With PET-OMat-S (machine-learned potential), we obtain for an Al₃CuY₂(112̄0) slab (P3m1) (4.4 Å film) a γ_surf of 1.2 J m-2.
Calculations on Hᵢ⁰ in ScLa₃O (Pm3̄m) (35-atom cell, from the pure elements) with r2SCAN+SOC (remark: doubtful: it includes the strain energy of another functional's geometry) yield a formation enthalpy of -0.7 eV.
Calculations on Al₂Co₃Ni (P4/mmm) with PET-OMat-S (machine-learned potential) yield a B0 of 174 GPa.
With DFT-LDA, we obtain for In₅P₂As₃ (I4̄m2) (remark: doubtful: it includes the strain energy of another functional's geometry) a ΔHf of -0.2 eV per atom.
With PBEsol+DMFT, we obtain for Pd_Cu in orthorhombic Cu₂GeSe₃ (Imm2) (1 in 10) a largest long-lived d-shell local moment in the paramagnetic state of 0.120 μ_B and a maximum equal-time d-shell moment of 0.743 μ_B.
With r2SCAN+SOC, we obtain for Va_N⁰ (site 1 of 3) in W₂Ta₃N₅ (P6̄m2) (40-atom cell) a density of states within about 0.4 eV of the Fermi energy of 0.276 states/eV per atom.
With SevenNet-l3i5 (machine-learned potential), we obtain for Va_Sb⁰ (site 2 of 2) in Ga₇As₅Sb₂ (Cm) (42-atom cell, from the pure elements) a formation enthalpy of 1.8 eV.
Calculations on Va_As⁰ (4-fold site) in Be₄NaAs₃ (R3̄m) (32-atom cell) with B1WC yield a calculated largest spacing between adjacent energy levels near the Fermi level of 0.498 eV and a calculated energy separation between the highest filled and lowest empty states of 0.000 eV.
Calculations on a neutral Mo interstitial in Mo3N2 (C2/c) (30-atom cell, Mo-rich) with HSE06 hybrid DFT (remark: doubtful: it includes the strain energy of another functional's geometry) yield a formation enthalpy of 6.0 eV.
Calculations on WVS4 (P-3m1) with rVV10 yield a density of states within about 0.4 eV of the Fermi energy of 0.246 states/eV per atom, a spin polarization near the Fermi level of -35.58 % and a largest atomic spin magnetic moment of 0.780 μ_B.
Calculations on Sc5CoAg4 (P4/mmm) with HSE06 hybrid DFT yield a density of states within about 0.2 eV of the Fermi energy of 0.547 states/eV per atom, a spin polarization near the Fermi level of 5.91 % and a largest atomic spin magnetic moment of 1.704 μ_B.
With r2SCAN meta-GGA, we obtain for Cl_O (site 3 of 3) in Pb₂RuLiO₆ (P2₁/c) (1 in 24) a density of states within about 0.4 eV of the Fermi energy of 0.211 states/eV per atom, a spin polarization near the Fermi level of 21.67 %, a total magnetization of the cell of 5.569 μ_B and a largest atomic spin magnetic moment of 1.224 μ_B.
With r2SCAN meta-GGA, we obtain for an In₃NiPd(112̄0) slab (P3̄m1) (6.7 Å film) an average distance from each atom to its closest neighbor of 2.640 angstrom, an extent of the slab's atomic coordinates along the surface normal of 4.865 angstrom and a shortest interatomic distance d_min of 2.550 angstrom.
Calculations on C_S in 2H-TaS₂ (1 in 16) with optB86b-vdW yield a density of states within about 0.4 eV of the Fermi energy of 0.470 states/eV per atom.
With DFT (PBEsol), we obtain for Ca2IrPdN2 (Pmmm) a calculated band gap of 0.0 eV.
With PET-OMat-S (machine-learned potential), we obtain for Ga₁₀Cu₃FeBa₂ (Cm) a Voigt–Reuss–Hill shear modulus of 35.50 GPa, a VRH Young's modulus of 88.39 GPa, a max. Γ phonon freq. (computed cell) of 294.8 cm^-1, a ΔH_mix relative to BaFe₂Ga₅ (Immm) and BaCu₂Ga₅ (Immm) of -4.798 meV atom⁻¹, an isotropic Poisson ratio (VRH) of 0.245 and a polycrystalline longitudinal sound velocity of 4.001 km s⁻¹.